ωB97X-D3(BJ) gives gaseous Nb(SiH3)Cl4⁻ (doublet, anion of: tetrachloro(silyl)niobium) a lowest Hirshfeld atomic spin density among the Cl atoms of 0.01 and a highest chlorine atomic spin population (Hirshfeld) of 0.08.